Calculated properties

According to DFT-r2SCAN, AlGa₅Ti₆ [C2/m] has an interband contribution to ε2 at 3 eV of 14 and an interband contribution to ε2 at 5 eV of 14.